Ir1 Li1 Se2 [R-3m, no. 166] by PBEsol (remark: doubtful) => total (electronic + ionic) dielectric constant 36.6
Hg1 Na2 Te2 [I4/mmm, no. 139] by PBEsol (remark: doubtful) => total (electronic + ionic) dielectric constant 8.8
Al2 Ca2 S5 [Ima2, no. 46] by PBEsol => total (electronic + ionic) dielectric constant 14.0
Ag4 Br1 I3 [I-42m, no. 121] by r2SCAN => total (electronic + ionic) dielectric constant 6.6
Cu2 La1 Lu1 O2 Se2 [P4mm, no. 99], uniaxial strain ε = -0.8% along [100] by r2SCAN => total (electronic + ionic) dielectric constant 20.5
B1 Br1 Cd2 Cl1 K1 O3 [R3, no. 146] by PBEsol => total (electronic + ionic) dielectric constant 6.4
Ag2 Li1 O6 Sc3 [C2/m, no. 12] by r2SCAN => total (electronic + ionic) dielectric constant 13.3
Cd1 S1 Te3 Zn3 [Amm2, no. 38] by PBEsol (remark: doubtful) => total (electronic + ionic) dielectric constant 11.4
I1 Mg1 Sb1 Se2 [C2/m, no. 12], uniaxial strain ε = +1.6% along [100] by r2SCAN => total (electronic + ionic) dielectric constant 21.9
Ag2 I4 Mg1 [P-42m, no. 111] by r2SCAN => total (electronic + ionic) dielectric constant 5.9
wurtzite SiC, +2.4% (11-20) biaxial strain by r2SCAN+D4 => total (electronic + ionic) dielectric constant 10.2 [measured: unstrained SiC (6H, P63mc): static permittivity = 9.7 (298 K)]
Ca3 O4 Sr1 [Pm-3m, no. 221], +1% (001) biaxial strain by r2SCAN => total (electronic + ionic) dielectric constant 19.9